WTi3Se5Te3 (space group P3m1); rVV10; energy of formation -0.6 eV/atom
ScInN2 (space group P4/mmm); GW (G0W0 from PBE); computed smallest direct gap 1.046 eV
HfCrAlC (space group P6_3mc); GGA-PBE; net moment 0.2 μB/atom
Hf2PtNiGe2 (space group P-4m2), -1% (001) biaxial strain; PET-MAD-S 1.6 (machine-learned potential); lowest optical phonon at the zone centre (negative if imaginary) 100.3 cm⁻¹